DFT results

ZrTiPd2 intermetallic [P4/mmm] | HSE (remark: doubtful: it includes the strain energy of another functional's geometry) | ΔHf: -0.64 eV per atom
ZnCd4Se2Te3 [Cm] | PET-OMat-S (machine-learned potential) | ΔHf: -0.51 eV per atom